DFT results

Formula  Case  Method  Remark  Isotropic ¹³⁹La hyperfine coupling a [MHz]  Axial ¹³⁹La hyperfine coupling b (A∥ = a + 2b) [MHz]
hexagonal lanthanum sesquioxide  Zr_{La}-Si_{La} associate, charge +1, spin 1/2, about Cs symmetry, nucleus: La with 7 O at 2.37 to 2.72 Å, 5.76 Å from the atom with the most spin, mean of 2 alike  r²SCAN on HSE06 geometries  hardly checked against measurements for such a metal; this charge is never the stable one; the isotropic part lacks core polarization  8.18  0.32